Computed values

monoclinic Ca6SSe3Te2 [C2/m, No. 12] by hybrid DFT (HSE06) -> unit-cell parameter a 18.68 Å, lattice constant b 4.277 Å, c 8.588 Å, ρ_calc 3.803 g cm⁻³, average nearest-neighbour interatomic distance 2.965 Å, conventional unit cell angle β 103.3 deg